Calculations on iPrOH adsorbed on bare monoclinic HfO2(001) (not dissociated, surface concentration 0.95E14 cm-2) with r2SCAN+rVV10 (remark: the surface is metastable, as it has a lower form; at best metastable, as a reacted form is lower in r2SCAN+rVV10; a bond of the surface opens) yield an electronic adsorption energy ΔE_ads, exothermic negative of -2.39 eV. Calculations on a complex of Al at the Si position and an O monovacancy in α-quartz silicon(IV) oxide (spin state with total moment 0 μB for defect charge +1 and 1 μB for defect charge 0, metastable form of the defect at charge +1) with DD-r2SCAN (remark: it has rearranged away from the named sites; one charge is never the lowest (negative U); such values missed their lab check) yield an E(q = +1, Req of q = 0) − E(q = +1, Req of q = +1) of 3.26 eV and an E(q = 0, Req of q = +1) − E(q = 0, Req of q = 0) of 3.05 eV.